Computed values

ordered W₀.₂₅Mo₀.₇₅S₀.₅Te₁.₅ (space group Pm), neutral Te monovacancy (V(Te)) (site 1 of 6), supercell size: 24 atoms by DFT (LDA) → average DOS within approximately ±0.4 eV of the Fermi level 0.447 states/eV per atom
Ga₅N₂P₃(100) slab (space group Imm2), 3.6 Å thick film by r2SCAN+D3(BJ) → specific surface energy 0.78 J m-2
ordered V₂Mo₀.₇₅W₀.₂₅Ni (space group I4/mmm) by DFT-r2SCAN → average DOS within approximately ±0.4 eV of the Fermi level 1.163 states/eV per atom
MnGa₁₂ (space group Im3̄) by PBEsol+DMFT → largest paramagnetic-state d-shell local moment at long times 1.833 μ_B, largest instantaneous d-shell moment m_inst 2.692 μ_B, quasi-particle mass in units of the bare band mass 2.113
C14 Mg₂Lu(101̄0) slab (space group P6₃/mmc), 10.2 Å thick film by DFT-r2SCAN → work function 3.52 eV
BiTeS(001) slab (space group C2/m), 22.5 Å thick film by DFT-HSE06 → theoretical energy band gap 0.61 eV
SrNbO₃ (space group I4/mcm), neutral O monovacancy (V(O)) (6-fold site), 40-atom simulation cell, with respect to the elemental phases by DFT-r2SCAN → energy of formation 6.47 eV
La3Cu2Sn2 (space group Immm), (100) surface, 10.9 Å film by DFT (LDA) (remark: doubtful: it includes the strain energy of another functional's geometry) → specific surface energy 1.20 J m-2
AuGaSe2 (space group P42/m), neutral Au-on-Se antisite, 32-atom cell by DFT-HSE06 → theoretical widest band gap in the vicinity of the Fermi level 1.691 eV, theoretical energy gap between occupied and unoccupied states 0.488 eV, total spin moment per cell 1 μ_B, largest on-site spin moment 0.105 μ_B
zinc-blende CdSe (space group F-43m), Ge substituting for Cd, 1 in 16 by DFT-PBEsol → energy of substitution 1.35 eV
LaCo₂B₂ (space group I4/mmm), neutral O at an interstitial site (Oᵢ), supercell size: 25 atoms by DFT-r2SCAN → average DOS within approximately ±0.4 eV of the Fermi level 0.358 states/eV per atom
In₅Te₆ (space group C2/m), neutral Te monovacancy (V(Te)) (site 2 of 2), supercell size: 33 atoms by DFT-PBEsol → average DOS within approximately ±0.4 eV of the Fermi level 0.299 states/eV per atom
ordered Ba₀.₅Ca₀.₅As(112̄0) slab (space group P6̄m2), 11.8 Å thick film by GAM → work function 2.67 eV
Ca₂Pd₃Sn₂ (space group R3m), neutral Sn monovacancy (V(Sn)) (11-fold site), 28-atom simulation cell, with respect to the elemental phases by DFT-HSE06 (remark: doubtful: it includes the strain energy of another functional's geometry) → energy of formation 1.15 eV
Ba3SiGe2O9 (space group R-3m) by DFT (LDA) → formation enthalpy -2.94 eV/atom
Zr₃SiO₈ (space group I4̄2m), neutral Zr monovacancy (V(Zr)) (4-fold site), supercell size: 24 atoms by DFT-r2SCAN → total spin moment per cell 4 μ_B, largest on-site spin moment 0.775 μ_B
Cd6Te5Se (space group Cm) by Stillinger-Weber (force field) → isotropic shear modulus μ (Hill approximation) 21.29 GPa, VRH-averaged elastic modulus E 55.04 GPa, highest Gamma-point phonon wavenumber of the calculated cell 229.6 cm⁻¹, isotropic Poisson ratio (VRH) 0.293, longitudinal sound velocity v_l (polycrystalline) 3.521 km s⁻¹, polycrystalline transverse sound velocity 1.906 km s⁻¹
Ta₅Se₂, nanosheet by MS0 → average DOS within approximately ±0.4 eV of the Fermi level 0.657 states/eV per atom
In₈GaSi (space group P1) by DFT-PBEsol → V/N 24.0 Å³ per atom
Au₂Ag₃In₂(100) slab (space group C2/m), 9.6 Å thick film by DFT-HSE06 → theoretical energy band gap 0.00 eV
TlO₄Br (space group Pnma), substitutional Cd on the Tl site (Cd(Tl)), 1 in every 4 substituted by DFT-r2SCAN → a-axis length 9.052 Å, unit cell dimension b 5.785 Å, lattice constant c 7.751 Å, average of the 10 shortest interatomic distances from the doping site 2.841 Å, change in average atomic volume -4.301 %
SmMnSi (space group P4/nmm) by DFT-r2SCAN (remark: doubtful: it relaxed to a cell whose proportions differ from the given one's by over 8%) → net magnetization 3.37 μ_B/atom
CaMg₃Zn(010) slab (space group P2₁/m), 4.3 Å thick film by BEEF-vdW → work function 3.29 eV
Ti5VGa6 (space group Immm) by r2SCAN+D3(BJ)-ATM → average DOS within approximately ±0.4 eV of the Fermi level 0.596 states/eV per atom